Calculated properties

bare α-quartz SiO2(0001), closed by siloxane bridges, surface O atom (bonded to 2 Si, and to Al of the adsorbate; 0.1 Å above the adsorbate-free surface's top heavy atom) beside intact adsorbed AlMe2(OiPr), coverage 0.70 per nm²; PBEsol ΔSCF on r2SCAN+rVV10 geometries (remark: its lab check passed, but had no case like this); core-level O 1s binding energy (from the vacuum level of the adsorbate-free surface, calibrated to one measured line): 538.98 eV; core-level O 1s binding-energy shift (relative to the substrate's own line): 0.69 eV
fluorinated (-111) face of monoclinic-phase HfO2 carrying 18.3 fluorine atoms per square nanometer, O atom (bonded to O) of intact adsorbed O3, surface coverage 0.76 nm⁻²; r2SCAN ΔSCF on r2SCAN+rVV10 geometries (remark: its lab check passed, but had no case like this; the surface is metastable, as it has a lower form; less sure, as electrons probably drifted into a level that the hole pulls down); core-level O 1s binding energy (from the vacuum level of the adsorbate-free surface, calibrated to one measured line): 540.33 eV; core-level O 1s binding-energy shift (relative to the substrate's own line): 2.50 eV; final-state (screening) part of the O 1s shift (relative to the substrate's own line): -0.36 eV
hydroxyl-terminated wurtzite ZnO(0001) with bridging OH at a surface density of 5.6 nm⁻², surface O atom (bonded to Zn, and to C of the adsorbate; accepting an H bond from O; 0.6 Å above the adsorbate-free surface's top heavy atom) beside intact adsorbed CO2, surface coverage 0.92 nm⁻²; PBEsol ΔSCF on r2SCAN+rVV10 geometries (remark: the slab has an unscreened polarization field; the slab's own field lowers the top's lines by roughly 0.2 eV against the substrate's; a bond of the surface opens); core-level O 1s binding energy (from the vacuum level of the adsorbate-free surface, calibrated to one measured line): 534.69 eV; core-level O 1s binding-energy shift (relative to the substrate's own line): 1.17 eV